Crystal  Space group  Case  Theory  Remark  Result
gaseous BCl2⁻  -  anion of: boron dichloride  ωB97M-V//ωB97X-D3(BJ)  -  ground-state multiplicity 1
hydroxyl-covered monoclinic ZrO2(-111) with a bridging OH density of 4.5 × 10¹⁴ cm⁻²  -  surface Zr atom (bonded to 6 O, and to Cl of the adsorbate; 1.6 Å below the adsorbate-free surface's top heavy atom) beside the adsorbed product of the step O-HfCl3* + H2O → O-HfCl2(OH)* + HCl (earlier: HfCl4 binds at O-H and loses Cl as HCl), at a coverage of 0.75/nm²  r2SCAN ΔSCF on r2SCAN+rVV10 geometries  its lab check passed, but had no case like this; its calibration, in a metal, may not carry over; the product may have lower forms; less sure for a transition metal in a compound  Zr 3d5/2 binding energy (referenced to the vacuum level of the adsorbate-free surface, calibrated to one measured line) 185.94 eV
zinc blende Si0.5Ge0.5  F-43m  complex formed by a vacant Si site and B replacing Ge, alloy with ordered site occupancies, energetically preferred defect structure taken separately for each charge  HSE06  not checked against measurements  lowest eigenvalue of the elastic dipole tensor in charge state 0 (positive for lattice expansion) -22.6 eV; second-largest principal component of the elastic dipole tensor for charge state 0 (positive if the defect expands the lattice) -10.5 eV; maximum eigenvalue of the elastic dipole tensor Pij for q = 0 (positive = expansive) -3.8 eV
F–Si(100)(2×1) with one Si–F bond per dimer atom  -  band of the Si-F stretch of F bonded to Si (8 modes per cell), cell area 1.2 nm²  rev-vdW-DF2  -  harmonic band position averaged over modes with intensities as weights 851 1/cm
clean ruthenium (0001) surface  -  reaction EtI → C2H4* + I* + H* (in which further bonds part too; EtI = iodoethane), at a gas pressure of 10 Pa, in a 1.01 nm² simulation cell  transition-state theory on r2SCAN+rVV10  this method missed its lab check on sticking probabilities; a lower path may exist; a structure isn't fully relaxed; its electronic state is in doubt  Arrhenius activation energy of the reaction from the adsorbed state at 250 °C 0.07 eV; base-10 logarithm of the Arrhenius A factor for reaction from the adsorbed precursor state in s⁻¹ at 250 °C 13.6; log10[k(250 °C)/s⁻¹] for the adsorbed precursor state reacting 12.9; log10 γ (γ = reaction probability per collision) at 250 °C 0.0
ZnO(0001) (wurtzite, hydroxylated, 5.6 bridging OH/nm²)  -  surface O atom (bonded to Zn, and to Mo of the adsorbate; accepting an H bond from O; 0.6 Å above the adsorbate-free surface's top heavy atom) beside intact adsorbed MoO2Cl2, at a coverage of 0.92/nm²  PBEsol ΔSCF on r2SCAN+rVV10 geometries  its lab check passed, but had no case like this; the slab has an unscreened polarization field; partly dissociated, with a bond stretched by over 18%; the slab's own field lowers the top's lines by roughly 0.2 eV against the substrate's; a bond of the surface opens  O 1s binding energy (referenced to the vacuum level of the adsorbate-free surface, calibrated to one measured line) 534.06 eV; O 1s chemical shift referenced to the substrate's own O 1s line 0.53 eV
Ir(111) with 3.9×10¹⁴ F/cm² on its terrace  -  etch step *IrF3 + *F → IrF4(g) (the Ir is an adatom, and takes F from the terrace), 1.02 nm² surface cell  RPBE//r2SCAN+rVV10  not checked against measurements; a higher saddle may lie on the way; the open-shell product is less sure  overall energy barrier, desorption included (largest energy rise from any state to any later state) 1.35 eV
bare α-Al2O3(0001)  -  O atom (bonded to C, and to Al of the surface) of intact adsorbed acetone, coverage 0.73 per nm²  r2SCAN ΔSCF on r2SCAN+rVV10 geometries  -  O 1s XPS shift due to initial-state effects, measured from the substrate's own peak 3.18 eV
reaction MoCp2Cl2* + Al(CH3)3* → MoCp2Cl* + Al(CH3)3Cl* on Mo(110)  -  -  harmonic transition-state theory on r2SCAN+rVV10//rev-vdW-DF2  the same calculation in rev-vdW-DF2 missed its lab check on barriers; a pose with a barely broken bond is lower; the barrier may be far too high, as the path may not begin at the reactant's lowest pose; DFT didn't follow the whole path  log10 of the reverse rate coefficient in s⁻¹ per surface site at 300 °C, for unit coverages of the reacting species -16.2
α-cristobalite SiO2 (101) with silanol number αOH = 4.9 nm⁻² (single silanols)  -  Si atom (in a molecule with no bond to the surface; bonded to O and 3 C) of intact adsorbed SiMe3(OMe), at a coverage of 0.61/nm²  r2SCAN+rVV10  -  r(Si-O) 1.68 angstrom; r(Si-C) 1.86 angstrom; z coordinate relative to the highest non-hydrogen atom of the slab without adsorbate 2.3 angstrom
amorphous oxide with a metal composition of In:Ga:Zn = 3:1:1  -  O atom (bonded to 3 In at 2.07 to 2.13 Å), defect-free quenched configuration #1  r2SCAN with semicore states  such values missed their lab check; a learned potential made the glass  oxygen-17 quadrupolar coupling C_Q -3.63 MHz
the reaction CH3CHCH3* → CH3CCH3* + H* on Si/Ti-terminated C54-TiSi2(131) (axes a < b < c)  -  -  RPBE//rev-vdW-DF2  -  activation energy from the adsorbed reactant 0.95 eV